Simulation summary

1. orthorhombic ordered Ga0.5Al0.5As0.5Sb0.5 (Pmm2), at 1.5 GPa: PBEsol+D3 calculated Eg (direct) 0.452 eV
2. tetragonal CaCu2SiS4 (I-42m): WC directionally averaged hole effective mass (harmonic mean) 0.805 mₑ